DFT results

Within r2SCAN with spin–orbit coupling, electrons in CaTaO2N in Pmc21 is found to have a maximum PF/τ at 300 K with a Seebeck coefficient of at least 100 μV/K in magnitude of 12 ×10¹⁰ W/(m K² s).

Within r2SCAN with spin–orbit coupling, hole-type charge carriers in InCdSbS in R3m, rhombohedral (remark: The undoped crystal's own electrons and holes change the coefficient by 10 μV/K or more up to 10¹⁹ per cm³ at 300 K, up to 10¹⁹ at 600 K and up to 10²⁰ at 900 K, and the second set's often at heavier doping and lower temperature too. Those values hang on the gap, and on giving electrons and holes the same relaxation time. r2SCAN usually makes a gap too narrow. HSE06 gives these bands a gap of 0.04 eV) is found to have a peak relaxation-time-normalized power factor at 300 K of 4.0 ×10¹⁰ W/(m K² s), a peak relaxation-time-normalized power factor at 600 K of 8.7 ×10¹⁰ W/(m K² s) and a peak relaxation-time-normalized power factor at 900 K of 18 ×10¹⁰ W/(m K² s).

Free carriers (electrons) in CrAg3O4F in P-43m, cubic was studied in HSE06 with spin–orbit coupling, where its peak relaxation-time-normalized power factor at 300 K equals 12 ×10¹⁰ W/(m K² s), its peak relaxation-time-normalized power factor at 600 K equals 28 ×10¹⁰ W/(m K² s) and its peak relaxation-time-normalized power factor at 900 K equals 38 ×10¹⁰ W/(m K² s).

Free carriers (electrons) in WY3B7 in Cmcm, orthorhombic was studied in r2SCAN with spin–orbit coupling (remark: The undoped crystal's own electrons and holes change the coefficient by 10 μV/K or more up to 10²¹ per cm³ at 300 K, up to 10²¹ at 600 K and up to 10²¹ at 900 K, and the second set's often at heavier doping and lower temperature too. Those values hang on the overlap, and on giving electrons and holes the same relaxation time. r2SCAN can close a real gap. HSE06 gives these bands no gap), where its peak relaxation-time-normalized power factor at 300 K equals 4.8 ×10¹⁰ W/(m K² s), its peak relaxation-time-normalized power factor at 600 K equals 9.8 ×10¹⁰ W/(m K² s) and its peak relaxation-time-normalized power factor at 900 K equals 7.6 ×10¹⁰ W/(m K² s).

Holes in CsTcO4 in Pnma was studied in HSE06 with spin–orbit coupling (remark: The holes are so heavy that they may hop rather than move in bands, which the calculation assumes), where its peak relaxation-time-normalized power factor at 300 K equals 7.0 ×10¹⁰ W/(m K² s), its peak relaxation-time-normalized power factor at 600 K equals 6.9 ×10¹⁰ W/(m K² s) and its peak relaxation-time-normalized power factor at 900 K equals 6.5 ×10¹⁰ W/(m K² s).

Within HSE06 with spin–orbit coupling, hole-type charge carriers in AuNaF4 in I4/mcm, tetragonal is found to have a peak relaxation-time-normalized power factor at 300 K of 23 ×10¹⁰ W/(m K² s), a peak relaxation-time-normalized power factor at 600 K of 35 ×10¹⁰ W/(m K² s) and a peak relaxation-time-normalized power factor at 900 K of 38 ×10¹⁰ W/(m K² s).

Within r2SCAN with spin–orbit coupling, hole-type charge carriers in GaSrSbO in P63mc, hexagonal is found to have a peak relaxation-time-normalized power factor at 300 K of 4.7 ×10¹⁰ W/(m K² s), a peak relaxation-time-normalized power factor at 600 K of 13 ×10¹⁰ W/(m K² s) and a peak relaxation-time-normalized power factor at 900 K of 26 ×10¹⁰ W/(m K² s).

Within HSE06 with spin–orbit coupling, hole-type charge carriers in Pt2CsSe3 in R-3m, rhombohedral is found to have a peak relaxation-time-normalized power factor at 300 K of 13 ×10¹⁰ W/(m K² s), a peak relaxation-time-normalized power factor at 600 K of 26 ×10¹⁰ W/(m K² s) and a peak relaxation-time-normalized power factor at 900 K of 37 ×10¹⁰ W/(m K² s).

Within HSE06 with spin–orbit coupling, holes in Cu2HgSnSe2S2 in Fmm2 is found to have a maximum PF/τ at 300 K with a Seebeck coefficient of at least 100 μV/K in magnitude of 11 ×10¹⁰ W/(m K² s).

Hole-type charge carriers in V2O5 in Fdd2, orthorhombic was studied in r2SCAN with spin–orbit coupling (remark: The holes are so heavy that they may hop rather than move in bands, which the calculation assumes), where its peak relaxation-time-normalized power factor at 300 K equals 9.2 ×10¹⁰ W/(m K² s), its peak relaxation-time-normalized power factor at 600 K equals 10 ×10¹⁰ W/(m K² s) and its peak relaxation-time-normalized power factor at 900 K equals 10 ×10¹⁰ W/(m K² s).

Free carriers (electrons) in Mo2AgLaO8 in I-4, tetragonal was studied in r2SCAN with spin–orbit coupling, where its peak relaxation-time-normalized power factor at 300 K equals 9.2 ×10¹⁰ W/(m K² s), its peak relaxation-time-normalized power factor at 600 K equals 17 ×10¹⁰ W/(m K² s) and its peak relaxation-time-normalized power factor at 900 K equals 22 ×10¹⁰ W/(m K² s).

Hole-type charge carriers in TaY3O7 in Cmcm, orthorhombic was studied in HSE06 with spin–orbit coupling, where its peak relaxation-time-normalized power factor at 300 K equals 6.4 ×10¹⁰ W/(m K² s), its peak relaxation-time-normalized power factor at 600 K equals 18 ×10¹⁰ W/(m K² s) and its peak relaxation-time-normalized power factor at 900 K equals 25 ×10¹⁰ W/(m K² s).